{"compound": "β-Si3N4 (0001) surface without adsorbates", "system": "surface Si atom (bonded to 3 N, and to N of the adsorbate; 0.3 Å below the adsorbate-free surface's top heavy atom) beside intact adsorbed aniline, adsorbed at an areal density of 0.67/nm²", "method": "r2SCAN on r2SCAN+rVV10 geometries", "remark": "the surface is metastable, as it has a lower form", "net Bader charge of the silicon atom in the ground state [e]": 3.04, "atoms-in-molecules (AIM) charge on Si with the core vacancy present and its charge counted [e]": 2.95}
{"compound": "4H-carborundum", "system": "hydrogen in an interstitial position, 4H structure, net charge -1", "method": "r2SCAN meta-GGA", "q_Bader(Si) averaged over 4 atoms 1.8 Å from the defect center [e]": 2.74, "q_Bader(C) averaged over 6 atoms 2.2 Å from the defect center [e]": -2.73, "q_Bader(Si) averaged over 5 atoms 3.6 Å from the defect center [e]": 2.73, "q_Bader(C) for one atom 3.7 Å from the defect center [e]": -2.72, "q_Bader(C) for one atom 3.8 Å from the defect center [e]": -2.72}
{"compound": "F-terminated Si(111) (one F per top-layer Si atom)", "system": "surface Si atom (bonded to 3 Si, and to Cl of the adsorbate; 1.6 Å below the adsorbate-free surface's top heavy atom) beside reacted HfCl4 (split into Cl3FHf (with F from the slab, on F) and Cl (on Si)), adsorbed at an areal density of 0.87/nm²", "method": "r2SCAN on r2SCAN+rVV10 geometries", "remark": "an idealized termination; other products may be lower", "net Bader charge of the silicon atom in the ground state [e]": 0.60, "atoms-in-molecules (AIM) charge on Si with the core vacancy present and its charge counted [e]": -0.57}
{"compound": "dehydrated amorphous SiO2 with strained, exposed Si sites and 1.4 free OH/nm²", "system": "surface Si atom (bonded to 3 O, and to F of the adsorbate; 1.5 Å below the adsorbate-free surface's top heavy atom) beside reacted HfF4 (split into F2Hf (on O) and 2 × F (on Si)), adsorbed at an areal density of 0.69/nm²", "method": "r2SCAN on r2SCAN+rVV10 geometries", "remark": "one small patch, and a learned potential made the glass; the surface is metastable, as it has a lower form; other products may be lower", "net Bader charge of the silicon atom in the ground state [e]": 3.25, "atoms-in-molecules (AIM) charge on Si with the core vacancy present and its charge counted [e]": 3.51}